| Formula | Symmetry | Functional | Bulk modulus [GPa] |
|---|---|---|---|
| SrIn2As2 | P63/mmc | vdW-DF3-opt2 | 47 |